{"compound": "triclinic C16H16N2O2S", "space_group": "P-1, #2", "method": "r2SCAN+rVV10", "occupation n_2p per N atom": 3.6, "occupied N 2p band centre relative to the VBM [eV]": -6.38, "occupation n_3p per S atom": 4.4, "occupied S 3p band centre relative to the VBM [eV]": -1.35}
{"compound": "Sc4NIBr4", "space_group": "C2/m", "method": "r2SCAN+rVV10", "occupation n_3d per Sc atom": 1.8, "scandium 3d band centre (filled states only, Fermi level at zero) [eV]": -2.82, "occupation n_2p per N atom": 4.2, "nitrogen 2p band centre (filled states only, Fermi level at zero) [eV]": -4.77, "occupation n_5p per I atom": 5.4, "iodine 5p band centre (filled states only, Fermi level at zero) [eV]": -4.44}
{"compound": "trigonal Zr3C2", "space_group": "P-3m1, #164", "method": "r²SCAN", "occupation n_4d per Zr atom": 2.8, "occupation n_2p per C atom": 3.3, "carbon 2p band centre (filled states only, Fermi level at zero) [eV]": -3.25}
{"compound": "orthorhombic TlBaVO4", "space_group": "Pnma, #62", "method": "r²SCAN", "occupation n_6s per Tl atom": 1.9, "occupied Tl 6s band centre relative to the VBM [eV]": -2.81, "occupation n_6p per Tl atom": 0.6, "occupied Tl 6p band centre relative to the VBM [eV]": -2.30, "occupation n_5p per Ba atom": 5.9, "occupied Ba 5p band centre relative to the VBM [eV]": -10.22}
{"compound": "CaIrSn3", "space_group": "I4mm", "method": "r²SCAN", "occupation n_5d per Ir atom": 8.3, "iridium 5d band centre (filled states only, Fermi level at zero) [eV]": -2.75, "occupation n_5s per Sn atom": 1.5, "tin 5s band centre (filled states only, Fermi level at zero) [eV]": -7.37, "occupation n_5p per Sn atom": 2.8, "tin 5p band centre (filled states only, Fermi level at zero) [eV]": -3.14}
{"compound": "triclinic C18H14F4N2O2", "space_group": "P-1, #2", "method": "r2SCAN+rVV10", "occupation n_2p per C atom": 2.6, "occupied C 2p band centre relative to the VBM [eV]": -5.73, "occupation n_1s per H atom": 0.7, "occupied H 1s band centre relative to the VBM [eV]": -6.44, "occupation n_2p per O atom": 4.7, "occupied O 2p band centre relative to the VBM [eV]": -5.04}
{"compound": "Sc2Nb4In3C3", "space_group": "C2/c", "method": "r²SCAN", "occupation n_3d per Sc atom": 1.8, "scandium 3d band centre (filled states only, Fermi level at zero) [eV]": -2.42, "occupation n_4d per Nb atom": 4.1, "niobium 4d band centre (filled states only, Fermi level at zero) [eV]": -3.02, "occupation n_5s per In atom": 1.1, "indium 5s band centre (filled states only, Fermi level at zero) [eV]": -5.65}
{"compound": "tetragonal YBi2", "space_group": "I4/mcm, #140", "method": "r2SCAN+rVV10", "occupation n_4d per Y atom": 2.0, "occupation n_6s per Bi atom": 1.7, "bismuth 6s band centre (filled states only, Fermi level at zero) [eV]": -10.68, "occupation n_6p per Bi atom": 3.4, "bismuth 6p band centre (filled states only, Fermi level at zero) [eV]": -2.33}
{"compound": "orthorhombic YbYS3", "space_group": "Cmcm, #63", "method": "r²SCAN", "occupation n_5d per Yb atom": 2.0, "occupation n_4f per Yb atom": 13.3, "occupied Yb 4f band centre relative to the VBM [eV]": -1.48, "occupation n_4d per Y atom": 1.7, "occupation n_3p per S atom": 4.7, "occupied S 3p band centre relative to the VBM [eV]": -2.02}
{"compound": "monoclinic KZnUN3", "space_group": "P21/m, #11", "method": "r²SCAN", "occupation n_5f per U atom": 2.6, "occupied U 5f band centre relative to the VBM [eV]": -1.59, "occupation n_2p per N atom": 4.0, "occupied N 2p band centre relative to the VBM [eV]": -2.19}
{"compound": "monoclinic Hg3SnTe2F6", "space_group": "C2/m, #12", "method": "r2SCAN+rVV10", "occupation n_5d per Hg atom": 9.9, "occupied Hg 5d band centre relative to the VBM [eV]": -5.40, "occupation n_5s per Sn atom": 0.5, "occupied Sn 5s band centre relative to the VBM [eV]": -6.83, "occupation n_5p per Sn atom": 0.7, "occupied Sn 5p band centre relative to the VBM [eV]": -4.31}
{"compound": "rhombohedral KBe2(BO3)F2", "space_group": "R-3c, #167", "method": "r²SCAN", "occupation n_3p per K atom": 6.0, "occupied K 3p band centre relative to the VBM [eV]": -9.97, "occupation n_2p per B atom": 1.1, "occupied B 2p band centre relative to the VBM [eV]": -4.02, "occupation n_2p per O atom": 5.0, "occupied O 2p band centre relative to the VBM [eV]": -2.64}
{"compound": "tetragonal YPd6Zn", "space_group": "P4/mmm, #123", "method": "r²SCAN", "occupation n_4d per Y atom": 2.0, "yttrium 4d band centre (filled states only, Fermi level at zero) [eV]": -2.70, "occupation n_4d per Pd atom": 9.4, "palladium 4d band centre (filled states only, Fermi level at zero) [eV]": -2.51, "occupation n_3d per Zn atom": 10, "zinc 3d band centre (filled states only, Fermi level at zero) [eV]": -6.84}
{"compound": "cubic Hf4Ni7Ge6", "space_group": "Im-3m, #229", "method": "r²SCAN", "occupation n_4p per Ge atom": 3.1, "germanium 4p band centre (filled states only, Fermi level at zero) [eV]": -4.11}
{"compound": "monoclinic Ta3Te4Se2", "space_group": "C2/m, #12", "method": "r2SCAN+rVV10", "occupation n_5d per Ta atom": 4.1, "tantalum 5d band centre (filled states only, Fermi level at zero) [eV]": -2.81, "occupation n_5s per Te atom": 1.8, "tellurium 5s band centre (filled states only, Fermi level at zero) [eV]": -11.43, "occupation n_5p per Te atom": 4.2, "tellurium 5p band centre (filled states only, Fermi level at zero) [eV]": -3.10}
{"compound": "monoclinic BiCrS2", "space_group": "P21/m, #11", "method": "r2SCAN+rVV10", "occupation n_6s per Bi atom": 1.9, "bismuth 6s band centre (filled states only, Fermi level at zero) [eV]": -10.96, "occupation n_6p per Bi atom": 2.7, "bismuth 6p band centre (filled states only, Fermi level at zero) [eV]": -3.27, "occupation n_3d per Cr atom": 4.7, "chromium 3d band centre (filled states only, Fermi level at zero) [eV]": -2.84}
{"compound": "cubic Ca12MgZn6", "space_group": "Im-3, #204", "method": "r²SCAN", "occupation n_3d per Zn atom": 10, "zinc 3d band centre (filled states only, Fermi level at zero) [eV]": -7.38}
{"compound": "orthorhombic Pt6Zn5Ga", "space_group": "Immm, #71", "method": "r²SCAN", "occupation n_5d per Pt atom": 9.2, "platinum 5d band centre (filled states only, Fermi level at zero) [eV]": -3.62, "occupation n_3d per Zn atom": 10, "zinc 3d band centre (filled states only, Fermi level at zero) [eV]": -7.58, "occupation n_4s per Ga atom": 1.3, "gallium 4s band centre (filled states only, Fermi level at zero) [eV]": -7.84}
{"compound": "monoclinic La6Se5S", "space_group": "C2/m, #12", "method": "r2SCAN+rVV10", "occupation n_5d per La atom": 2.1, "occupation n_4f per La atom": 0.2, "lanthanum 4f band centre (filled states only, Fermi level at zero) [eV]": -2.30, "occupation n_4p per Se atom": 4.4, "selenium 4p band centre (filled states only, Fermi level at zero) [eV]": -4.43, "occupation n_3p per S atom": 4.4}
{"compound": "monoclinic GeOF2", "space_group": "C2/m, #12", "method": "r2SCAN+rVV10", "occupation n_4s per Ge atom": 0.5, "occupied Ge 4s band centre relative to the VBM [eV]": -6.61, "occupation n_4p per Ge atom": 0.8, "occupied Ge 4p band centre relative to the VBM [eV]": -3.57, "occupation n_2p per O atom": 4.9, "occupied O 2p band centre relative to the VBM [eV]": -1.66}
{"compound": "orthorhombic EuCuScTe3", "space_group": "Cmcm, #63", "method": "r2SCAN+rVV10", "occupation n_5d per Eu atom": 1.5, "occupation n_4f per Eu atom": 6.9, "occupied Eu 4f band centre relative to the VBM [eV]": -0.20, "occupation n_3d per Cu atom": 9.8, "occupied Cu 3d band centre relative to the VBM [eV]": -3.05, "occupation n_3d per Sc atom": 1.7}
{"compound": "tetragonal MgZr2Co3", "space_group": "P4/mmm, #123", "method": "r²SCAN", "occupation n_4d per Zr atom": 3.3, "zirconium 4d band centre (filled states only, Fermi level at zero) [eV]": -2.32, "occupation n_3d per Co atom": 7.8, "cobalt 3d band centre (filled states only, Fermi level at zero) [eV]": -2.16}
{"compound": "rhombohedral Sc4CoNi2Pd", "space_group": "R-3m, #166", "method": "r²SCAN", "occupation n_3d per Sc atom": 1.9, "scandium 3d band centre (filled states only, Fermi level at zero) [eV]": -2.16, "occupation n_3d per Co atom": 7.9, "cobalt 3d band centre (filled states only, Fermi level at zero) [eV]": -2.09, "occupation n_3d per Ni atom": 8.8, "nickel 3d band centre (filled states only, Fermi level at zero) [eV]": -2.19}
{"compound": "CsP2IO8", "space_group": "C2/m", "method": "r²SCAN", "occupation n_5p per Cs atom": 6.0, "occupied Cs 5p band centre relative to the VBM [eV]": -5.76, "occupation n_3p per P atom": 1.1, "occupied P 3p band centre relative to the VBM [eV]": -5.34, "occupation n_5p per I atom": 2.1, "occupied I 5p band centre relative to the VBM [eV]": -7.83}
{"compound": "monoclinic SrCa3Pd", "space_group": "Pm, #6", "method": "r²SCAN", "occupation n_4d per Pd atom": 9.7, "palladium 4d band centre (filled states only, Fermi level at zero) [eV]": -2.94}
{"compound": "La2TiZnAs2O2", "space_group": "P-4m2", "method": "r²SCAN", "occupation n_3d per Zn atom": 10, "zinc 3d band centre (filled states only, Fermi level at zero) [eV]": -8.30, "occupation n_4s per As atom": 1.6, "arsenic 4s band centre (filled states only, Fermi level at zero) [eV]": -11.88, "occupation n_4p per As atom": 4.1, "arsenic 4p band centre (filled states only, Fermi level at zero) [eV]": -3.61}
{"compound": "rhombohedral Ce2SeCl2F2", "space_group": "R-3m, #166", "method": "r2SCAN+rVV10", "occupation n_3p per Cl atom": 5.4, "occupied Cl 3p band centre relative to the VBM [eV]": -3.71, "occupation n_2p per F atom": 5.4, "occupied F 2p band centre relative to the VBM [eV]": -6.47}
{"compound": "hexagonal Er5NiPb3", "space_group": "P63/mcm, #193", "method": "r²SCAN", "occupation n_6p per Pb atom": 3.1, "lead 6p band centre (filled states only, Fermi level at zero) [eV]": -2.29}
{"compound": "orthorhombic Sc4NiC2", "space_group": "Cmcm, #63", "method": "r²SCAN", "occupation n_3d per Sc atom": 1.8, "scandium 3d band centre (filled states only, Fermi level at zero) [eV]": -1.98, "occupation n_3d per Ni atom": 8.9, "nickel 3d band centre (filled states only, Fermi level at zero) [eV]": -1.92, "occupation n_2p per C atom": 3.5, "carbon 2p band centre (filled states only, Fermi level at zero) [eV]": -2.02}
{"compound": "hexagonal La2OSeF2", "space_group": "P63/m, #176", "method": "r²SCAN", "occupation n_4p per Se atom": 4.7, "occupied Se 4p band centre relative to the VBM [eV]": -0.90, "occupation n_2p per F atom": 5.5, "occupied F 2p band centre relative to the VBM [eV]": -5.06}
{"compound": "tetragonal La5Rh2Sn", "space_group": "I4/mcm, #140", "method": "r²SCAN", "occupation n_5s per Sn atom": 1.4, "tin 5s band centre (filled states only, Fermi level at zero) [eV]": -7.14, "occupation n_5p per Sn atom": 3.0, "tin 5p band centre (filled states only, Fermi level at zero) [eV]": -1.74}
{"compound": "monoclinic Tl2Sc2UTe6", "space_group": "C2/m, #12", "method": "r2SCAN+rVV10", "occupation n_5f per U atom": 2.9, "occupied U 5f band centre relative to the VBM [eV]": -0.65, "occupation n_5s per Te atom": 1.7, "occupied Te 5s band centre relative to the VBM [eV]": -10.66, "occupation n_5p per Te atom": 4.5, "occupied Te 5p band centre relative to the VBM [eV]": -2.18}